compound  space group  method  formation enthalpy [eV per atom]
Pt3Ga5Si  C2/c  r2SCAN meta-GGA  -0.6
C8H16Cl2N4O2  P21  r2SCAN+rVV10  -0.3
monoclinic CuTa2O6 (copper(II) tantalate)  C2/m  r2SCAN meta-GGA  -2.5
orthorhombic ScNpO4  Cmmm  r2SCAN+U  -3.5
La4Ir3  C2/m  r2SCAN meta-GGA  -0.7
C8H6ClNO  P21/c  r2SCAN+rVV10  -0.2
LuAlO3  I4/mcm  r2SCAN meta-GGA  -3.5
Fe3Pt6Cu  P21/m  r2SCAN meta-GGA  -0.3
hexagonal WH (tungsten monohydride)  P63/mmc  r2SCAN meta-GGA  0.2
hexagonal YMg2Ga6  P6/mmm  r2SCAN meta-GGA  -0.3
rhombohedral LaMg2AgAu4  R-3m  r2SCAN meta-GGA  -0.6
Ni6Cu5Sb  P2/m  r2SCAN meta-GGA  0.0
monoclinic Y5ScS6  C2/m  r2SCAN meta-GGA  -2.2
KPaTe2Cl  P21/m  r2SCAN+rVV10  -1.5
rhombohedral BaRh2Sb  R-3m  r2SCAN+rVV10  -0.6
trigonal KPbScBr6  P-31c  r2SCAN+rVV10  -1.6
rhombohedral NiPd6Sb2  R-3m  r2SCAN meta-GGA  -0.3
RbLiGaI3  P21/m  r2SCAN+rVV10  -1.1
SbAs3  R-3m  r2SCAN+rVV10  0.0
triclinic Ge2ClF4  P1  r2SCAN meta-GGA  -2.0
rhombohedral Ba2Be2HfO6  R-3m  r2SCAN meta-GGA  -3.2
MgIrSn4  I4/mcm  r2SCAN meta-GGA  -0.1
Y6CmO12  R-3  r2SCAN meta-GGA  -3.5
monoclinic Fe(SCN)2 (ferrous thiocyanate)  C2/m  r2SCAN+rVV10  0.1